amorphous SiO2 with 4.1×10¹⁴ OH/cm², reaction [C11H19O2]* + MoCl5 → Cl* + [C11H19O2]MoCl4* at a full inhibitor layer of 2,2,6,6-tetramethyl-3,5-heptanedione (enol) (bound by Hthd + OH* → C11H19O2* + H2O; 1.4 per nm²), less one molecule per cell,, surface cell area 1.45 nm², p = 10 Pa | transition-state theory on optB88-vdW//r2SCAN+rVV10 (remark: not checked against measurements; from a constrained structure, not a true saddle; one patch of a glass that a learned potential made; the final products' energy is unknown; the slab has a lower form; with estimated vibrations) | log10 of the net rate per site in s⁻¹, ignoring competing reactions (250 °C) -27.4 | log10 of the net rate per site in s⁻¹, ignoring competing reactions (400 °C) -21.4 | log10 of the net rate per site in s⁻¹, ignoring competing reactions (550 °C) -17.6
dissociation of adsorbed CH3CH(CH3)NC(CH3)NC(CH2)CH2 into adsorbed CH3CH(CH2)NC(CH3)NC(CH2)CH2 and H on Cu(111) | rev-vdW-DF2 (remark: not checked against measurements) | reaction energy (each species adsorbed separately) 0.74 eV
amorphous oxide with a metal composition of In:Ga:Zn = 5:1:6, O atom (bonded to 1 In and 3 Zn; 2.62 Å from the defect) at an O vacancy holding two H (charge 0; as two H on metals; the missing O was bonded to 2 In and 1 Ga; nearest metals Ga at 1.8 Å, In at 2.1 Å, Zn at 3.0 Å, In at 3.2 Å and Zn at 3.4 Å) | LAK on r2SCAN geometries (remark: such values missed their lab check; a learned potential made the glass; includes a lasting rearrangement of the glass) | quadrupole coupling C_Q of ¹⁷O -3.09 MHz
gaseous InBr3(C2H4), name: tribromo(ethylene)indium | ωB97M-V//ωB97X-D3(BJ) | change in the cation's energy on relaxing from the neutral's geometry -0.91 eV | change in the anion's energy on relaxing from the neutral's geometry -1.26 eV
baddeleyite (ZrO2), complex of O-site N and O-site N, charge +3, at a 3-fold site of O, C1 symmetry, local vibrational mode: the only one, mainly a stretch of N-N | DFT (r2SCAN) (remark: its lab check passed, but had no case like this) | harmonic wavenumber 1898 cm-1 | harmonic wavenumber (¹⁵N in place of ¹⁴N at both of the defect's N) 1834 cm-1
WC (space group P-6m2), WC-type structure, in shear on (10-10) along [-12-10], other stresses relaxed | RPBE | true shear stress (at 21% shear strain) 38.0 GPa | true shear stress (at 24.5% shear strain) 40.1 GPa | true shear stress (at 28% shear strain) 40.5 GPa | true shear stress (at 31.5% shear strain) 39.3 GPa
oxygen vacancy in 2:1:2 amorphous In-Ga-Zn oxide (In:Ga:Zn cation ratio), averaged over sites | hybrid DFT (HSE06) (remark: a learned potential made the glass; not checked against measurements; the RPA puts such levels lower in energy; leaves out sites that trap nothing, so probably too deep for the whole film; some of its traps are shallow in r2SCAN, and may ionise in a larger cell) | transition level below conduction band (+2/0) -0.31 eV | transition level below conduction band (+2/0, after any downhill hop at each charge) -0.44 eV | transition level below conduction band (+2/0, with both charges kept at one site) 0.01 eV
aqueous cleavage of the Si-F bond of Si(OSiH3)(OH)2-F (a cluster model of fluorinated SiO2) by water, associative reaction in pure water with 3 more waters included explicitly | B3LYP-D4/C-PCM (remark: this method missed its lab check) | Gibbs energy rise at 25 °C (between the two points that set ωB97M-V's barrier) 68.4 kJ/mol
BaTiO3 (space group P4mm, no. 99), tetragonal perovskite structure, in tension along [110], other stresses relaxed | DFT (r2SCAN) (remark: in r2SCAN the structure is unstable, or nearly so, even before it's strained) | strain energy (at 15% tensile strain) 200.0 meV/atom | strain energy (at 17.5% tensile strain) 262.8 meV/atom | strain energy (at 20% tensile strain) 331.7 meV/atom | strain energy (at 22.5% tensile strain) 405.8 meV/atom | strain energy (at 25% tensile strain) 484.6 meV/atom | strain energy (at 27.5% tensile strain) 567.5 meV/atom
bulk Ge (Fd-3m) containing Al_Ge defects at a site fraction of 0.781% (3.4×10²⁰ cm⁻³), periodic arrangement of neutral dopant atoms, undoped bulk r2SCAN cell dimensions, without spin-orbit coupling, E_CBM evaluated at L | LAK on r2SCAN geometries (remark: not checked against measurements) | number of free holes per dopant 1
the reaction Al(Cp)* → Al* + (Cp)* on Al/Sc-terminated Al3Sc(111) | rev-vdW-DF2 (remark: this method puts whole depositions too far uphill) | reaction energy (each species adsorbed separately) -0.62 eV
neutral Cl atom interacting with a neutral Se atom in vacuum, collision: head-on, energy: CM frame, electronic state: lowest found | scalar-relativistic PBE0 (remark: not checked against measurements) | distance of closest approach (at 1000 eV) 0.521 Å | distance of closest approach (at 3000 eV) 0.3461 Å
O vacancy near the interface of ZrO2 on SiO2 on Si(001), in amorphous SiO2, 0.1 Å from interface 1 with the upper Si(001) face, site coordinated by 2 Si | HISS (remark: one site in one model; shallow levels aren't counted) | stable charge across the gap of Si 0.00 e
HCHO on Ni/Si-terminated NiSi(111) | r2SCAN+rVV10//rev-vdW-DF2 (remark: the same calculation in rev-vdW-DF2 missed its lab check on binding energies) | harmonic free energy of adsorption at 10 Pa (200 °C) -1.19 eV | harmonic free energy of adsorption at 10 Pa (300 °C) -0.93 eV | harmonic free energy of adsorption at 10 Pa (400 °C) -0.67 eV
an isolated pair of neutral Ga and I atoms, lowest electronic state found, spin-unrestricted | scalar-relativistic r2SCAN (remark: spin-contaminated, so the true ground state's may differ) | net number of unpaired spins (0.6 Å apart) 0.00
decomposition of adsorbed Al(Me-amd)Cl to adsorbed Al(Me-amd) and adsorbed Cl on CoAl(110) terminated by both Al and Co, Me-amd: N,N'-dimethylacetamidinate | rev-vdW-DF2 (remark: this method puts whole depositions too far uphill) | reaction energy (each species adsorbed separately) -0.14 eV